DFT results

GGA-PBE predicts that a neutral Sc antisite on the Ta site (site 2 of 2) in LuScTa2O8 [P2] (24-atom cell, from the pure elements) (remark: doubtful: it includes the strain energy of another functional's geometry) has an E_f of 4.41 eV.